ordered Cs0.5Rb0.5Cl0.5I0.5(11-20) surface (R3m, no. 160), 5.1 Å thin film | LAK | electron affinity χ 1.34 eV
SnGe (F-43m), (110) surface, 10.8 Å film, hydrogen-capped | DFT-LDA (remark: doubtful: it includes the strain energy of another functional's geometry) | surface energy γ relative to the bulk crystal and gas-phase H2 0.374 J/m²
ordered Ba0.5Ca0.5Hf0.5Zr0.5O3 (I-4, no. 82) | DFT (r2SCAN) | E_form -3.65 eV atom⁻¹
Ca4Sb2Se (P-6m2), (11-20) surface, 9.9 Å film | DFT (PBE) (remark: doubtful: so small a gap may close between the k-points) | calculated band gap E_g 0.07 eV
N2 Sc1 Ti1 (P4/mmm, no. 123), lead incorporated on the scandium sublattice, 1-in-8 replacement | optB88-vdW | D(E) averaged from about 0.4 eV below to about 0.4 eV above E_F 0.337 states/eV per atom
Ni4 Pt1 (C2/m, no. 12) | DFT (PBEsol) | E_form -0.02 eV atom⁻¹
In3 P2 Sb1(0 1 0) surface (Imm2, no. 44), 19.4 Å thin film | DFT (PBEsol) | specific surface energy 0.69 J/m²
Ba4Ti2PtO10 (Cmce), neutral Ti vacancy, 34-atom cell, from the pure elements | SevenNet-l3i5+D3(BJ) (machine-learned potential) | defect formation enthalpy ΔH_f 12.56 eV
ordered Sn0.5Si0.5O2 (Cmmm, no. 65), neutral tin antisite on the silicon site, +0.8% biaxial strain in the (001) plane ({001} in the parent tetragonal cell), 24-atom supercell | HSE06@PBE | calculated largest E_g near the Fermi energy 4.096 eV | calculated HOMO-LUMO energy gap ΔE_HL 4.096 eV
O12 Si3 Ti2 Zr1 (P1, no. 1) | MACE-MPA-0 (machine-learned potential) | bulk modulus 17 GPa
ordered CdS0.5Se0.5(11-20) surface (R-3m, no. 166), 6.0 Å thin film | DFT (PBE) | work function φ 5.03 eV
Sc3CoC4 (Immm), (010) surface, 8.6 Å film | DFT (PBE) | work function φ 4.03 eV